Compound; Symmetry; System; Functional; Remark; Result
strontium rhodium germanide (SrRh₂Ge₂); I4/mmm, no. 139; after r2SCAN structural relaxation; r2SCAN + SOC + Boltzmann transport with a constant relaxation time; "the same calculation in r2SCAN missed its lab check on Hall coefficients for a constant mean free path; the mean Hall coefficient's sign depends on the scattering that is assumed"; "ordinary R_H at 295 K (H ∥ a, low-field limit, negative if electron-like) 4.97 ×10⁻¹⁰ m³/C; low-field ordinary R_H (295 K, H ∥ c) -4.37 ×10⁻¹⁰ m³/C; directionally averaged low-field Hall coefficient R_0 at T = 295 K 1.86 ×10⁻¹⁰ m³/C"
niobium rhenium silicide (NbReSi); P-62m, no. 189; after r2SCAN structural relaxation; r2SCAN + Boltzmann transport with a constant mean free path; "this method missed its lab check; the bands' parts of the mean Hall coefficient nearly cancel, so unequal scattering could change even its sign; so anisotropic that a polycrystal's value can lie far from the mean"; "ordinary R_H at 295 K (H ∥ a, low-field limit, negative if electron-like) -0.276 ×10⁻¹⁰ m³/C; low-field ordinary R_H (295 K, H ∥ c) -0.717 ×10⁻¹⁰ m³/C; directionally averaged low-field Hall coefficient R_0 at T = 295 K -0.423 ×10⁻¹⁰ m³/C"
titanium tin antimonide (TiSnSb); Fddd, no. 70; r2SCAN-relaxed structure, a < b < c; HSE06 + Boltzmann transport with a constant mean free path; "the same calculation in r2SCAN missed its lab check; the mean Hall coefficient's sign depends on the scattering that is assumed"; "ordinary R_H at 295 K (H ∥ a, low-field limit, negative if electron-like) 6.27 ×10⁻¹⁰ m³/C; weak-field ordinary Hall coefficient at 295 K with the magnetic field along the b axis -1.05 ×10⁻¹⁰ m³/C; low-field ordinary R_H (295 K, H ∥ c) 1.76 ×10⁻¹⁰ m³/C; directionally averaged low-field Hall coefficient R_0 at T = 295 K 2.33 ×10⁻¹⁰ m³/C"
B2 RuGa; Pm-3m; -; PBEsol + Boltzmann transport with electron-phonon scattering; the same calculation in r2SCAN missed its lab check on Hall coefficients for a constant mean free path; "ordinary R_H at 295 K (low-field limit, negative if electron-like) 1.49 ×10⁻¹⁰ m³/C; Hall mobility limited by electron-phonon scattering at T = 295 K 14 cm²/Vs"